Computed values

- 3C-silicon carbide in F-43m, #216, Nb substitutional on C (Nb(C)), charge +3, Nb relaxed off the site, like an interstitial beside a vacancy: PBEsol (partly with r²SCAN force constants) + T-matrix (remark: not checked against measurements; the defect's scattering is probably a little low; a weak resonance can come from the cell's size) resonant frequency of phonon–defect scattering 4.3 THz